With M11-L, we obtain for BaNiLiGa (R3m) a calculated band gap of 0.00 eV.
With hybrid DFT (HSE06), we obtain for SrCa2Ga (P4/mmm) an elastic constant C33 of 32.51 GPa, an elastic constant C44 of 16.41 GPa, a Poisson's ratio (Hill average) of 0.214, a longitudinal speed of sound in a polycrystal of 3.898 km/s, a transverse speed of sound in a polycrystal of 2.352 km/s and an elastic Debye temperature of 232.7 K.